First-principles data

NbTe₂ (niobium telluride) (No. 194) | r2SCAN+rVV10 | exfoliation energy: 22.3 meV/Å² | non-dispersion part of the exfoliation energy: 4.86 meV/Å²
AlMo₂C MAX phase(20-21) | DFT (r2SCAN) | E_surf: 2.08 J/m2
Sr₂IrO₄ (strontium iridium oxide) (No. 139), (211) facet | DFT (r2SCAN) | E_surf: 1.04 J/m2
Y3Pt7Si4 (C2/m) | DFT (r2SCAN) | incompressibility: 164 GPa